- α-quartz silicon dioxide, F–Mg complex (FO–MgSi), overall spin moment 1 μB when the defect charge is +2, 0 μB when it is +1: DFT-HSE06 (remark: it has rearranged away from the named sites; from an extrapolated curve; such values missed their lab check) relaxation energy (charge +2, from the geometry of charge +1) 1.38 eV, Huang Rhys factor (charge +2, from the geometry of charge +1) 31
- ordered Hf<sub>0.5</sub>Zr<sub>0.5</sub>O<sub>2</sub> (Pc, No. 7), W–H complex (W<sub>Hf</sub>–H<sub>i</sub>), M<sub>tot</sub> = 1 μ_B at q = 0, M<sub>tot</sub> = 2 μ_B at q = -1, metastable state at q = -1: DFT-r2SCAN (remark: from an extrapolated curve; such values missed their lab check) relaxation energy (charge -1, from the geometry of charge 0) 1.29 eV, Huang Rhys factor (charge -1, from the geometry of charge 0) 52
- HfO2 (Pca21), C on O's site, on the O site with 4 Hf neighbours at a mean 2.18 Å, net spin 0 μB at charge +4 and 1 μB at charge +3, in a metastable form at charge +3: DD-r2SCAN (remark: it has rearranged away from the named sites; such values missed their lab check) relaxation energy (charge +4, from the geometry of charge +3) 1.44 eV, Huang Rhys factor (charge +4, from the geometry of charge +3) 68, effective phonon energy (charge +4, along the +4/+3 configuration coordinate) 18 meV, relaxation energy (charge +3, from the geometry of charge +4) 1.34 eV, Huang Rhys factor (charge +3, from the geometry of charge +4) 61, effective phonon energy (charge +3, along the +4/+3 configuration coordinate) 18 meV
- α-Al2O3 (R-3c), Ta on Al's site, net spin 1 μB at charge -3 and 0 μB at charge -4, in a metastable form at charge -4: HISS (remark: one charge is never the lowest (negative U); such values missed their lab check) relaxation energy (charge -3, from the geometry of charge -4) 1.28 eV, Huang Rhys factor (charge -3, from the geometry of charge -4) 25, effective phonon energy (charge -3, along the -3/-4 configuration coordinate) 42 meV, relaxation energy (charge -4, from the geometry of charge -3) 1.22 eV, Huang Rhys factor (charge -4, from the geometry of charge -3) 24, effective phonon energy (charge -4, along the -3/-4 configuration coordinate) 41 meV
- baddeleyite (zirconium dioxide), Y dopant on a Zr site (YZr), overall spin moment 1 μB when the defect charge is 0, 0 μB when it is -1: HISS (remark: the same atoms are lower as another defect; from an extrapolated curve; such values missed their lab check) relaxation energy (charge 0, from the geometry of charge -1) 1.36 eV, Huang Rhys factor (charge 0, from the geometry of charge -1) 35
- diamond cubic Si (Fd-3m), Pd on Si's site: DFT-HSE06 (remark: unreliable, as a larger cell changes the relaxation energy greatly) relaxation energy (electron capture at charge +1) 0.21 eV, mean phonon energy (electron capture at charge +1) 31 meV
- tetragonal rutile stannic oxide, N dopant on an O site (NO), overall spin moment 1 μB when the defect charge is 0, 0 μB when it is -1: DD-r2SCAN (remark: such values missed their lab check) relaxation energy (charge 0, from the geometry of charge -1) 1.07 eV, Huang Rhys factor (charge 0, from the geometry of charge -1) 28, effective phonon energy (charge 0, along the 0/-1 configuration coordinate) 33 meV, relaxation energy (charge -1, from the geometry of charge 0) 1.07 eV, Huang Rhys factor (charge -1, from the geometry of charge 0) 26, effective phonon energy (charge -1, along the 0/-1 configuration coordinate) 35 meV